Simulation summary

iridium thermal ALD on Ir(111), precursor IrH(PF3)4, second reactant O2, third reactant CH3OH, doses: 10 Pa for 2 s then 100 Pa for 10 s then 100 Pa for 10 s, with 5 s purges by a mean-field microkinetic model on r2SCAN+rVV10//rev-vdW-DF2 (worse than guessing on published processes) (remark: this model missed its lab check; unlimited, CVD-like growth from an endless supply of gas, with solid C favoured) → net per-cycle Ir growth at 100 °C 0.32 atoms/nm², net per-cycle Ir growth at 200 °C 0.37 atoms/nm²